crystal  space group  method  electronic density of states near the Fermi level (within about 0.4 eV) [states/eV per atom]
ZrCo2Si3  I4/mmm  DFT (PBEsol)  0.579